At the r2SCAN+rVV10 level, the etch step *Al + *NH2 + HBr(g) → *Al-Br + NH3(g) (HBr turning NH2 into NH3; once the site has reacted with 2 HBr) on clean AlN(10-10) surface (0.93 nm² cell) (remark: not checked against measurements) shows a ΔE_ads prior to reaction (< 0 when bound) of -0.93 eV and an E(separated products) − E(separated reactants) of 0.87 eV.